Calculated properties

1. film of trigonal Nd<sub>2</sub>O<sub>2</sub>S(0001) on hexagonal CdS(10-10): r2SCAN+rVV10 with HSE06 band edges (remark: 4f levels left out) valence band offset ΔE<sub>v</sub> (positive if lower in CdS) -0.21 eV, conduction band offset ΔE<sub>c</sub> (positive if lower in CdS) 1.49 eV
2. film of rhombohedral CdCN<sub>2</sub>(01-12) on cubic C(100): r2SCAN+rVV10 with HSE06 band edges valence band offset ΔE<sub>v</sub> (positive if lower in C) -0.26 eV, conduction band offset ΔE<sub>c</sub> (positive if lower in C) -1.96 eV
3. film of cubic CaTe(100) on monoclinic As<sub>2</sub>Se<sub>3</sub>(010): r2SCAN+rVV10 with HSE06 band edges valence band offset ΔE<sub>v</sub> (positive if lower in As<sub>2</sub>Se<sub>3</sub>) 0.90 eV, conduction band offset ΔE<sub>c</sub> (positive if lower in As<sub>2</sub>Se<sub>3</sub>) 0.96 eV
4. film of tetragonal MgF<sub>2</sub>(100) on cubic Ca<sub>3</sub>SnO(110): r2SCAN+rVV10 with HSE06 band edges valence band offset ΔE<sub>v</sub> (positive if lower in Ca<sub>3</sub>SnO) -8.77 eV, conduction band offset ΔE<sub>c</sub> (positive if lower in Ca<sub>3</sub>SnO) 0.62 eV
5. P-4m2 AlGaAs2(100) [zincblende (110)] on P-4m2 InGaAs2(100) [zincblende (110)]: r2SCAN+rVV10 with dielectric-dependent hybrid r2SCAN band edges (remark: not checked against measurements) valence band offset ΔE<sub>v</sub> (positive if lower in InGaAs<sub>2</sub>) -0.47 eV, conduction band offset ΔE<sub>c</sub> (positive if lower in InGaAs<sub>2</sub>) 0.79 eV
6. film of chalcopyrite CuInTe<sub>2</sub>(103) on tetragonal CuGaTe<sub>2</sub>(103), lattice match 2: r2SCAN+rVV10 (remark: not checked against measurements) valence band offset ΔE<sub>v</sub> (positive if lower in CuGaTe<sub>2</sub>) -0.04 eV, conduction band offset ΔE<sub>c</sub> (positive if lower in CuGaTe<sub>2</sub>) -0.36 eV
7. film of tetragonal Sr<sub>3</sub>SiO<sub>5</sub>(101) on monoclinic V<sub>2</sub>O<sub>5</sub>(001): r2SCAN+rVV10 with HSE06 band edges valence band offset ΔE<sub>v</sub> (positive if lower in V<sub>2</sub>O<sub>5</sub>) 1.66 eV, conduction band offset ΔE<sub>c</sub> (positive if lower in V<sub>2</sub>O<sub>5</sub>) 4.44 eV
8. film of tetragonal Si<sub>3</sub>Ge(112) [diamond structure (110)] on cubic SiGe(110): r2SCAN+rVV10 with dielectric-dependent hybrid r2SCAN band edges (remark: not checked against measurements) valence band offset ΔE<sub>v</sub> (positive if lower in SiGe) -0.18 eV, conduction band offset ΔE<sub>c</sub> (positive if lower in SiGe) -0.40 eV
9. Fd-3m ZnRh2O4(111) on P63/mmc MoSe2(0001): r2SCAN+rVV10 with HSE06 band edges valence band offset ΔE<sub>v</sub> (positive if lower in MoSe<sub>2</sub>) -0.60 eV, conduction band offset ΔE<sub>c</sub> (positive if lower in MoSe<sub>2</sub>) 0.93 eV
10. film of orthorhombic SrZrO<sub>3</sub>(010) on cubic Ge(100): hybrid DFT (HSE06) (remark: this method missed its lab check) valence band offset ΔE<sub>v</sub> (positive if lower in Ge) -3.16 eV, conduction band offset ΔE<sub>c</sub> (positive if lower in Ge) 1.42 eV
11. film of cubic CdSe(100) on cubic CdS(100), lattice match 2: hybrid DFT (HSE06) valence band offset ΔE<sub>v</sub> (positive if lower in CdS) 0.58 eV
12. film of Ag2BaSnSe4(010) on rhombohedral InSe(0001): r2SCAN+rVV10 with HSE06 band edges valence band offset ΔE<sub>v</sub> (positive if lower in InSe) 0.63 eV, conduction band offset ΔE<sub>c</sub> (positive if lower in InSe) 0.38 eV
13. film of cubic Cu<sub>3</sub>TaSe<sub>4</sub>(110) on cubic CdTe(110): r2SCAN+rVV10 with HSE06 band edges valence band offset ΔE<sub>v</sub> (positive if lower in CdTe) -0.08 eV, conduction band offset ΔE<sub>c</sub> (positive if lower in CdTe) 1.03 eV
14. I-42m Cu2CdGeTe4(001) on P42/mnm GeO2(100): r2SCAN+rVV10 with HSE06 band edges valence band offset ΔE<sub>v</sub> (positive if lower in GeO<sub>2</sub>) 3.80 eV, conduction band offset ΔE<sub>c</sub> (positive if lower in GeO<sub>2</sub>) 0.57 eV
15. film of wurtz-kesterite Ag<sub>2</sub>ZnSiS<sub>4</sub>(010) on hexagonal SrTa<sub>4</sub>O<sub>11</sub>(10-12): r2SCAN+rVV10 with HSE06 band edges valence band offset ΔE<sub>v</sub> (positive if lower in SrTa<sub>4</sub>O<sub>11</sub>) 2.19 eV, conduction band offset ΔE<sub>c</sub> (positive if lower in SrTa<sub>4</sub>O<sub>11</sub>) 0.26 eV
16. film of hexagonal NaO(10-10) on PbFCl-type BaHCl(001): r2SCAN+rVV10 with HSE06 band edges valence band offset ΔE<sub>v</sub> (positive if lower in BaHCl) 0.00 eV, conduction band offset ΔE<sub>c</sub> (positive if lower in BaHCl) -0.46 eV
17. Ia-3 Gd2O3(110) on Cmcm CaPtO3(110): r2SCAN+rVV10 with HSE06 band edges (remark: 4f levels left out) valence band offset ΔE<sub>v</sub> (positive if lower in CaPtO<sub>3</sub>) -1.14 eV, conduction band offset ΔE<sub>c</sub> (positive if lower in CaPtO<sub>3</sub>) 1.15 eV
18. I-42d ZnGeAs2(100) on P-4m2 AlInP2(001) [zincblende (100)], fit 3: hybrid DFT (HSE06) (remark: not checked against measurements) valence band offset ΔE<sub>v</sub> (positive if lower in AlInP<sub>2</sub>) 0.72 eV, conduction band offset ΔE<sub>c</sub> (positive if lower in AlInP<sub>2</sub>) -0.42 eV
19. film of cubic BP(110) on SnSe(100) (Pnma): r2SCAN+rVV10 with HSE06 band edges valence band offset ΔE<sub>v</sub> (positive if lower in SnSe) -0.27 eV, conduction band offset ΔE<sub>c</sub> (positive if lower in SnSe) 0.70 eV
20. film of cubic BP(110) on perovskite YScO<sub>3</sub>(100): r2SCAN+rVV10 with HSE06 band edges valence band offset ΔE<sub>v</sub> (positive if lower in YScO<sub>3</sub>) 3.29 eV, conduction band offset ΔE<sub>c</sub> (positive if lower in YScO<sub>3</sub>) -1.07 eV
21. film of tetragonal Ba<sub>2</sub>CaWO<sub>6</sub>(001) on tetragonal BaZrN<sub>2</sub>(001): r2SCAN+rVV10 with HSE06 band edges valence band offset ΔE<sub>v</sub> (positive if lower in BaZrN<sub>2</sub>) -1.60 eV, conduction band offset ΔE<sub>c</sub> (positive if lower in BaZrN<sub>2</sub>) 0.66 eV
22. film of loellingite FeAs<sub>2</sub>(010) on orthorhombic CsCuO(110): r2SCAN+rVV10 with HSE06 band edges valence band offset ΔE<sub>v</sub> (positive if lower in CsCuO) -0.44 eV, conduction band offset ΔE<sub>c</sub> (positive if lower in CsCuO) -1.31 eV
23. I-42d MgSiAs2(110) on I-42d AgGaS2(110): r2SCAN+rVV10 with dielectric-dependent hybrid r2SCAN band edges (remark: not checked against measurements) valence band offset ΔE<sub>v</sub> (positive if lower in AgGaS<sub>2</sub>) 0.87 eV, conduction band offset ΔE<sub>c</sub> (positive if lower in AgGaS<sub>2</sub>) 0.20 eV
24. film of rhombohedral MgTiO<sub>3</sub>(0001) on MoSi2-type OsAl<sub>2</sub>(101): r2SCAN+rVV10 with HSE06 band edges valence band offset ΔE<sub>v</sub> (positive if lower in OsAl<sub>2</sub>) -4.66 eV, conduction band offset ΔE<sub>c</sub> (positive if lower in OsAl<sub>2</sub>) -0.43 eV